Calculated properties

[r2SCAN+rVV10] pristine (100) surface of TiN, trimethoxy(propyl)silane adsorbed, cell footprint 1.16 nm² (remark: crowded by its periodic images): shortest distance from the molecule's Si to the surface's N = 1.77 Å, shortest distance from the molecule's O to the surface's Ti = 2.07 Å, largest relative Si–O bond length change (elongation) in the adsorbed molecule = 12 %, total Bader charge of the adsorbed molecule = -0.02 e